Computed values

## LaY2Co2B2C3 (I4/mmm)
PBEsol+DMFT results
largest lasting moment of a d shell in the paramagnet: 0.243 μB
largest instantaneous moment of a d shell: 1.331 μB
mass enhancement of the quasiparticles: 1.286

## V2InO6 (C2/m), under biaxial strain of +0.75% in the (001) plane
PBEsol+DMFT results
largest lasting moment of a d shell in the paramagnet: 0.428 μB
largest instantaneous moment of a d shell: 1.493 μB
mass enhancement of the quasiparticles: 1.683

## Mn3FePd4 (P2/m), -1% biaxial strain in the (001) plane
PBEsol+DMFT results
largest lasting moment of a d shell in the paramagnet: 3.913 μB
largest instantaneous moment of a d shell: 4.007 μB

## VWB4 (Pmmm)
PBEsol+DMFT results
largest lasting moment of a d shell in the paramagnet: 0.255 μB
largest instantaneous moment of a d shell: 1.810 μB
mass enhancement of the quasiparticles: 1.175

## Mn5Ga3 (I4/mcm)
PBEsol+DMFT results
largest lasting moment of a d shell in the paramagnet: 3.314 μB
largest instantaneous moment of a d shell: 3.513 μB

## Mo3VS2Se6 (P3m1), with the lattice vectors of Hf3VS2Se6
PBEsol+DMFT results
largest lasting moment of a d shell in the paramagnet: 1.314 μB
largest instantaneous moment of a d shell: 2.087 μB
mass enhancement of the quasiparticles: 2.064

## YMnOTe2 (C2/m)
PBEsol+DMFT results
largest lasting moment of a d shell in the paramagnet: 4.298 μB
largest instantaneous moment of a d shell: 4.363 μB

## La2FeGaC (P4/mmm)
PBEsol+DMFT results
largest lasting moment of a d shell in the paramagnet: 0.985 μB
largest instantaneous moment of a d shell: 2.030 μB
mass enhancement of the quasiparticles: 1.933

## Co4Ag3 (I4/mmm), with the lattice vectors of Ir4Ag3
PBEsol+DMFT results
largest lasting moment of a d shell in the paramagnet: 1.316 μB
largest instantaneous moment of a d shell: 1.776 μB
mass enhancement of the quasiparticles: 4.316

## Na3CrH6 (C2/m), under biaxial strain of -0.5% in the (001) plane
PBEsol+DMFT results
largest lasting moment of a d shell in the paramagnet: 3.282 μB
largest instantaneous moment of a d shell: 3.458 μB

## MnPtFe6 (P-6m2)
PBEsol+DMFT results
largest lasting moment of a d shell in the paramagnet: 3.356 μB
largest instantaneous moment of a d shell: 3.580 μB

## MnCu3Zn4 (P4/mmm), under biaxial strain of -0.75% in the (100) plane
PBEsol+DMFT results
largest lasting moment of a d shell in the paramagnet: 2.620 μB
largest instantaneous moment of a d shell: 2.980 μB

## Fe6NO (R-3)
PBEsol+DMFT results
largest lasting moment of a d shell in the paramagnet: 2.202 μB
largest instantaneous moment of a d shell: 2.624 μB

## Nb3TaMo4 (P4/mmm)
PBEsol+DMFT results
largest lasting moment of a d shell in the paramagnet: 0.048 μB
largest instantaneous moment of a d shell: 1.754 μB
mass enhancement of the quasiparticles: 1.088

## CuF3 (C2/m), +1.5% [010]/[001] shear strain
PBEsol+DMFT results
largest lasting moment of a d shell in the paramagnet: 1.800 μB
largest instantaneous moment of a d shell: 1.846 μB

## MgCoFe2B (P4/mmm)
PBEsol+DMFT results
largest lasting moment of a d shell in the paramagnet: 1.597 μB
largest instantaneous moment of a d shell: 2.168 μB
mass enhancement of the quasiparticles: 3.857